DFT results

Q: What does rev-vdW-DF2 give for the cyclo[CH$_{2}$CH$_{2}$CH$_{2}$CH$_{2}$CH$_{2}$] ring on Al-terminated CuAl$_{2}$(001) (θ phase) (remark: this method missed its lab check)?
A: The adsorption energy E$_{ads}$ (negative = bound) is -0.40 eV and the energy of formation from CH$_{4}$(g) and H$_{2}$(g) is 3.06 eV.

Task: estimate the r2SCAN+rVV10 result for the reaction C6H15OSi* + H* → C6H16OSi at a full inhibitor layer of butyl(dimethylamino)dimethylsilane (bound by SiMe2(nBu)(NMe2) + H* → SiC6H15* + C2H7N; 2.1 per nm²) on amorphous SiO$_{2}$ surface bearing 4.1 OH groups per nm² (lateral cell area: 1.45 nm²) (remark: one patch of a glass that a learned potential made; the slab has a lower form).
Answer: length of the O-Si bond created by the reaction, measured in the product 1.66 Å